First-principles data

1. K2IBr [P4/mmm]: LAK (remark: without LO-TO splitting) ω_max(Γ) 145 cm-1
2. Ti2CO2 [I-4m2], under uniaxial strain of +3% in the [100] direction: HSE computed Eg (direct) 1.815 eV
3. wurtzite CdS, lattice fixed to that of HgS: DFT-LDA electron band mass 0.10 m0; vs observed: unstrained CdS (P63mc): electron mass 0.21 m_e (average weighted mass)
4. MgZnGe2O6 [R3]: GGA-PBE formation energy -1.74 eV atom⁻¹